r2SCAN gives Ag₄TiSc₅In₂ (I4/mmm, #139) (remark: doubtful: the cell and its end members may not have kept one structure) an energy of mixing from InSc3Ag2 and InTi3Ag2 in the P4/mmm structure of 15.10 meV/atom.